DFT results

Formula  System  Method  Remark  Result
Cu (111), bare  reaction Si2Cl6 → Si(SiCl3)Cl2* + Cl* at a full inhibitor layer of butanethiol (bound by BuSH → C4H9S* + ½ H2; 6.1 per nm²), less one molecule per cell,, supercell area 1.48 nm², p_gas = 10 Pa  transition-state theory on rev-vdW-DF2//r2SCAN+rVV10  not checked against measurements; a product has no bond to the surface, and might desorb; the product can fall back, so it assumes a further step that takes 1 s; with estimated vibrations  log10 of the net rate per site in s⁻¹ at 250 °C, ignoring competing reactions -17.6; log10 of the net rate per site in s⁻¹ at 400 °C, ignoring competing reactions -16.4; log10 of the net rate per site in s⁻¹ at 550 °C, ignoring competing reactions -15.7
amorphous SiO₂ with 4.1×10¹⁴ OH/cm²  reaction O-H* + Mo(cht)(CO)3 → O-Mo(CO)3(cht·H)* (Mo(cht)(CO)3 = tricarbonyl(cycloheptatriene)molybdenum) at a full inhibitor layer of bis(dimethylamino)dimethylsilane (bound by SiMe2(NMe2)2 + H* → SiC4H12N* + C2H7N; 2.1 per nm²), less one molecule per cell,, supercell area 1.45 nm², p_gas = 10 Pa  transition-state theory on ωB97M-V//r2SCAN+rVV10  not checked against measurements; a lower path may exist; one patch of a glass that a learned potential made; the product can fall back, so it assumes a further step that takes 1 s; the reference layer relaxed to a lower form; the slab has a lower form; with estimated vibrations  log10 of the net rate per site in s⁻¹ at 150 °C, ignoring competing reactions -10.3; log10 of the net rate per site in s⁻¹ at 250 °C, ignoring competing reactions -11.0; log10 of the net rate per site in s⁻¹ at 350 °C, ignoring competing reactions -11.5
W (110), bare  reaction CF3COOH → C2OF3* + O* + H* (in which further bonds part too), supercell area 1.13 nm², p_gas = 10 Pa  transition-state theory on r2SCAN+rVV10  this method missed its lab check on sticking probabilities; other bonds change too  log10 of the net rate per site in s⁻¹ at 150 °C, ignoring competing reactions 4.4; log10 of the net rate per site in s⁻¹ at 250 °C, ignoring competing reactions 4.3; log10 of the net rate per site in s⁻¹ at 350 °C, ignoring competing reactions 4.3; log10 of the net rate per site in s⁻¹ at 450 °C, ignoring competing reactions 4.3
Ru (0001), bare  reaction AlMe3 → AlMe2* + Me* (AlMe3 = trimethylaluminium) at a full inhibitor layer of butanethiol (bound by BuSH → C4H9S* + ½ H2; 5.7 per nm²), supercell area 1.57 nm², p_gas = 10 Pa  transition-state theory on r2SCAN+rVV10  not checked against measurements; from a constrained structure, not a true saddle; the inhibitors move aside, over an unknown barrier; the product can fall back, so it assumes a further step that takes 1 s; the top may be a constrained point on the way into the layer; with estimated vibrations  log10 of the net rate per site in s⁻¹ at 150 °C, ignoring competing reactions -16.6; log10 of the net rate per site in s⁻¹ at 250 °C, ignoring competing reactions -14.6; log10 of the net rate per site in s⁻¹ at 350 °C, ignoring competing reactions -14.5
β-Si3N4(0001) with 6.0 OH and 6.0 NH per nm²  reaction OH* + EtOH → OEt* + H2O (EtOH = ethanol), 1.50 nm² cell, gas at 10 Pa  transition-state theory on r2SCAN+rVV10  this method missed its lab check on sticking probabilities; the slab has a lower form  log10 of the net rate per site in s⁻¹ at 150 °C, ignoring competing reactions -17.0; log10 of the net rate per site in s⁻¹ at 250 °C, ignoring competing reactions -13.8; log10 of the net rate per site in s⁻¹ at 350 °C, ignoring competing reactions -11.7; log10 of the net rate per site in s⁻¹ at 450 °C, ignoring competing reactions -10.1
amorphous TiO₂ with 4.1×10¹⁴ OH/cm²  reaction O-H* + HfCl4 → O-HfCl3* + HCl at a full inhibitor layer of (dimethylamino)trimethylsilane (bound by SiMe3(NMe2) + H* → SiC3H9* + C2H7N; 3.4 per nm²), less one molecule per cell,, supercell area 1.46 nm², p_gas = 10 Pa  transition-state theory on ωB97M-V//r2SCAN+rVV10  not checked against measurements; one patch of a glass that a learned potential made; with estimated vibrations  log10 of the net rate per site in s⁻¹ at 150 °C, ignoring competing reactions 0.2; log10 of the net rate per site in s⁻¹ at 250 °C, ignoring competing reactions 2.7; log10 of the net rate per site in s⁻¹ at 350 °C, ignoring competing reactions 3.9
bare TiN(100)  reaction [C2H3O2]* + Ru(dmbd)(CO)3 → [C2H3O2]Ru(dmbd)(CO)2* + CO (Ru(dmbd)(CO)3 = tricarbonyl(2,3-dimethylbutadiene)ruthenium) at a full inhibitor layer of acetic acid (bound by AcOH → C2H3O2* + ½ H2; 5.6 per nm²), 1.78 nm² cell, gas at 10 Pa  transition-state theory on r2SCAN+rVV10  not checked against measurements; from a constrained structure, not a true saddle; its electronic state is in doubt; the final products' energy is unknown; with estimated vibrations  log10 of the net rate per site in s⁻¹ at 150 °C, ignoring competing reactions -48.6; log10 of the net rate per site in s⁻¹ at 250 °C, ignoring competing reactions -40.0; log10 of the net rate per site in s⁻¹ at 350 °C, ignoring competing reactions -34.1
amorphous HfO₂ with 6.7×10¹⁴ OH/cm²  reaction AlMe3 → AlMe2* + Me* (AlMe3 = trimethylaluminium), supercell area 1.19 nm², p_gas = 10 Pa  transition-state theory on r2SCAN+rVV10  this method missed its lab check on sticking probabilities; one patch of a glass that a learned potential made; the product can fall back, so it assumes a further step that takes 1 s; with estimated vibrations  log10 of the net rate per site in s⁻¹ at 150 °C, ignoring competing reactions 1.0; log10 of the net rate per site in s⁻¹ at 250 °C, ignoring competing reactions 0.7; log10 of the net rate per site in s⁻¹ at 350 °C, ignoring competing reactions -1.3; log10 of the net rate per site in s⁻¹ at 450 °C, ignoring competing reactions -3.2
amorphous Al2O3 with 7.2 OH per nm²  reaction InMe3 → InMe2* + Me* (InMe3 = trimethylindium), 1.11 nm² cell, gas at 10 Pa  transition-state theory on r2SCAN+rVV10  this method missed its lab check on sticking probabilities; includes a surface proton's move; one patch of a glass that a learned potential made; the product can fall back, so it assumes a further step that takes 1 s; the slab has a lower form; with estimated vibrations  log10 of the net rate per site in s⁻¹ at 150 °C, ignoring competing reactions 0.3; log10 of the net rate per site in s⁻¹ at 250 °C, ignoring competing reactions -2.1; log10 of the net rate per site in s⁻¹ at 350 °C, ignoring competing reactions -4.2; log10 of the net rate per site in s⁻¹ at 450 °C, ignoring competing reactions -5.8
hydroxylated m-ZrO₂(-111) slab carrying 4.5 bridging OH per nm²  reaction O-H* + MoO2Cl2 → O-MoO2Cl* + HCl at a full inhibitor layer of acetic acid (bound by AcOH + OH* → C2H3O2* + H2O; 4.5 per nm²), less one molecule per cell,, supercell area 1.33 nm², p_gas = 10 Pa  transition-state theory on ωB97M-V//r2SCAN+rVV10  not checked against measurements; with estimated vibrations  log10 of the net rate per site in s⁻¹ at 250 °C, ignoring competing reactions -0.1; log10 of the net rate per site in s⁻¹ at 400 °C, ignoring competing reactions 2.8; log10 of the net rate per site in s⁻¹ at 550 °C, ignoring competing reactions 3.6
Mo (110), bare  reaction Mo(C6H6)2 → C12H11Mo* + H* (by C-H scission) at a full inhibitor layer of bis(dimethylamino)dimethylsilane (bound by SiMe2(NMe2)2 → SiC6H17N2* + ½ H2; 2.0 per nm²), supercell area 1.54 nm², p_gas = 10 Pa  transition-state theory on optB88-vdW//r2SCAN+rVV10  not checked against measurements; a structure isn't fully relaxed; an unconfirmed saddle; assumes that the H is carried off; the inhibitors move aside, over an unknown barrier; with estimated vibrations  log10 of the net rate per site in s⁻¹ at 150 °C, ignoring competing reactions -12.8; log10 of the net rate per site in s⁻¹ at 250 °C, ignoring competing reactions -10.5; log10 of the net rate per site in s⁻¹ at 350 °C, ignoring competing reactions -8.9